Simulation summary

cubic HfRh in Pm-3m, no. 221 by BLYP => local spin moment on Rh 0.00 μB